{"compound": "Ti8PdNi3", "space_group": "P4/mmm", "system": "neutral Ni vacancy (site 2 of 2), 48-atom cell, from the pure elements", "method": "BEEF-vdW", "remark": "doubtful: it includes the strain energy of another functional's geometry", "defect formation energy [eV]": 1.63}
{"compound": "intermetallic TaFe4In", "space_group": "#216", "system": "neutral point defect Ta_{Fe}, 24-atom cell", "method": "GGA-PBEsol", "electronic DOS in a window of about ±0.4 eV centered on the Fermi energy [states/eV per atom]": 0.838, "spin polarisation near the Fermi level [%]": -9.84, "cell spin magnetic moment [Bohr magnetons]": 22.63, "maximum site-projected spin moment [Bohr magnetons]": 1.858}
{"compound": "SnHf4C2Se", "space_group": "#187", "system": "point defect S_{Se}, 1 in 4", "method": "PET-MAD-S 1.6 (machine-learned potential)", "substitution energy [eV]": -0.71}
{"compound": "intermetallic TaTi2Fe", "space_group": "#40", "method": "r²SCAN", "electronic DOS in a window of about ±0.4 eV centered on the Fermi energy [states/eV per atom]": 1.012}